Computed values

formula  case  method  remark  filled Kohn-Sham defect level relative to the conduction band minimum, charge -1, as a hydroxyl beside two trapped electrons [eV]
H_i in a-In-Si-O (In:Si = 14:1)  mean value over the sites  r2SCAN  a learned potential made the glass; not checked against measurements; leaves out levels buried in the valence band, so may be too shallow; some of its traps are shallow in r2SCAN, and may ionise in a larger cell  -0.10